Calculated properties

AuInHfF$_6$ in P$\bar{1}$ by DFT-r2SCAN -> volume 14.3 Å³/atom
La$_2$TiAu$_4$O$_2$ in Cmcm by DFT-r2SCAN -> volume 20.1 Å³/atom
NaTlRhMo$_2$O$_3$(PO$_4$)$_3$ in Pmmn by r²SCAN+U -> volume 13.2 Å³/atom
NiB8 in C2/m by DFT-r2SCAN -> volume 7.5 Å³/atom
MgHf$_3$Mo in P4/nmm by DFT-r2SCAN -> volume 20.8 Å³/atom
TiMnRuAl in F$\bar{4}$3m by DFT-r2SCAN -> volume 14.0 Å³/atom
Pd2HfO5 in P21 by DFT-r2SCAN -> volume 11.8 Å³/atom
Th$_3$P$_2$N$_2$ in I2$_1$3 by DFT-r2SCAN -> volume 19.3 Å³/atom